Calculated properties

- W2MoReS8 (Imm2): DFT (LDA) (remark: doubtful: it includes the strain energy of another functional's geometry) E_form -0.90 eV per atom
- NaAgO (I4/mmm), started as I-4m2: SevenNet-l3i5 (machine-learned potential) E_form -0.82 eV per atom
- ordered In0.5Ga0.5N (F-43m): vdW-DF-C09 (remark: doubtful: it includes the strain energy of another functional's geometry) E_form -0.40 eV per atom
- LaBeSbO (P4/nmm): DFT-PBE E_form -1.68 eV per atom
- Hf3CN2 (C2/m), C2/m order with 44% unlike pairs: PET-OMAD-S (machine-learned potential) E_form -1.69 eV per atom
- Ba4Y2ScSbSe10 (Cm): DFT-r2SCAN E_form -1.98 eV per atom
- ScInGa2O6 (Cm): DFT-PBE (remark: doubtful: it includes the strain energy of another functional's geometry) E_form -2.07 eV per atom
- WTeO6 (P4/mmm): DFT (LDA) (remark: doubtful: it includes the strain energy of another functional's geometry) E_form -1.71 eV per atom
- Cu4VO4 (I-4): DFT-PBEsol E_form -1.06 eV per atom
- Sn2HfRuO6 (Fm-3m): MACE-MPA-0 (machine-learned potential) E_form -1.83 eV per atom
- SnMoSe4 (P2/m): rSCAN (remark: doubtful: it includes the strain energy of another functional's geometry) E_form -0.37 eV per atom
- Pt2Ni2GeSi3 (Pm): optB86b-vdW (remark: doubtful: it includes the strain energy of another functional's geometry) E_form -0.51 eV per atom
- GeMoCSn (R3m): DFT (LDA) E_form 0.58 eV per atom
- ordered Si0.75Ge0.25O2 (Cmmm): DFT-PBEsol E_form -2.51 eV per atom
- wurtzite AlN (P63mc): AM05 E_form -1.49 eV per atom [measured: formation enthalpy -76.47 kcal/mol (single crystal, 298.15 K, direct nitridation calorimetry)]
- manganese metagermanate (R3c): DFT-r2SCAN (remark: not the ground state) E_form -1.85 eV per atom